Calculated properties

Task: estimate the r2SCAN with hybrid band edges result for a-ZrO1.45N0.36 on Ge (remark: a learned potential made the glass; this method failed its lab check).
Answer: electron barrier 1.757 eV and hole barrier 1.764 eV

Q: What does r2SCAN with HSE06 band edges give for the GaP(110)–W interface (remark: this method failed a lab check: a barrier's change between two contacts on one III–V crystal; this method failed a lab check: a barrier's change between two nitrides or other such compounds on Si or Ge)?
A: The electron barrier is 1.10 eV and the hole barrier is 1.14 eV.

Q: What does r2SCAN+rVV10 with HSE06 band edges give for P42/mnm MoO2(100) on R-3 CaSnO3(0001) (remark: this method failed a lab check: a barrier's change between two metals on one substrate)?
A: The electron barrier is 3.87 eV and the hole barrier is 0.93 eV.

Task: estimate the r2SCAN with HSE06 band edges result for WIr3 on 3C-SiC(110) (remark: this method failed its lab check).
Answer: electron barrier 0.85 eV and hole barrier 1.37 eV

Q: What does r2SCAN+rVV10 with HSE06 band edges give for monolayer SnSe on Pt(100) (remark: the sheet didn't stay whole; this method failed a lab check: a barrier's change between two contacts, against spectra)?
A: The electron barrier is 0.85 eV and the hole barrier is 0.695 eV.

Q: What does r2SCAN with HSE06 band edges give for the GaAs(110)–In interface (remark: this method failed a lab check: a barrier's change between two contacts on one III–V crystal; this method failed a lab check: a barrier's change between two nitrides or other such compounds on Si or Ge)?
A: The electron barrier is 0.89 eV and the hole barrier is 0.33 eV.
Measurements on In on GaAs find a Schottky barrier for electrons of 0.82 eV (300 K, n-type) and a Schottky barrier for holes of 0.55 eV (single crystal, (110) face, in situ cleaved, p-type, UPS).

Q: What does DFT (r2SCAN) give for interfacial Te_As in TiN(001)/In0.5Ga0.5As(001) (1.44×10¹⁴ atoms/cm²) (remark: the Fermi level reaches a band edge; an idealized interface; this method failed its lab check on Si and Ge)?
A: The electron barrier is -0.08 eV and the hole barrier is 0.37 eV.

Q: What does r2SCAN+rVV10 with HSE06 band edges give for Pm-3n W(110) on F-43m InP(110) (remark: this method failed a lab check: a barrier's change between two metals on one substrate)?
A: The electron barrier is 0.64 eV and the hole barrier is 0.74 eV.

Q: What does r2SCAN+rVV10 with HSE06 band edges give for Pnma Ni2Si(001) on Pca21 HfO2(110) (remark: this method failed a lab check: a barrier's change between two metals on one substrate)?
A: The electron barrier is 1.79 eV and the hole barrier is 4.25 eV.

Task: estimate the r2SCAN+rVV10 with HSE06 band edges result for Mo(110) deposited on LaOBr(001).
Answer: electron barrier 1.21 eV

Task: estimate the r2SCAN+rVV10 with HSE06 band edges result for monolayer h-BN on Au(100).
Answer: electron barrier 3.285 eV and hole barrier 2.336 eV

Q: What does r2SCAN+rVV10 with HSE06 band edges give for V(110) deposited on LiCl(001)?
A: The electron barrier is 2.77 eV.

Q: What does r2SCAN with HSE06 band edges give for the Ge(100)–YNi interface (remark: this method failed its lab check)?
A: The electron barrier is 0.33 eV and the hole barrier is 0.32 eV.

Q: What does r2SCAN+rVV10 with HSE06 band edges give for Os(0001) deposited on CaWO4(001)?
A: The electron barrier is 1.49 eV.

Q: What does r2SCAN+rVV10 with HSE06 band edges give for cubic Ge(100) covered by hexagonal Ti(10-11) (remark: this method failed a lab check: a barrier's change between two metals on one substrate)?
A: The electron barrier is 0.46 eV and the hole barrier is 0.21 eV.
Experiment gives Ti on Ge a Schottky barrier for electrons of 0.56 eV (n-type).

Q: What does r2SCAN with HSE06 band edges give for the GaP(100)–NbRh interface (remark: this method failed its lab check)?
A: The electron barrier is 1.18 eV and the hole barrier is 1.05 eV.